Calculated properties

Within r2SCAN, the lanthanum gold oxide LaAuO2 (Pnnm) (+0.5% (010) biaxial strain) is found to have a mean atomic volume of 17.1 A^3/atom.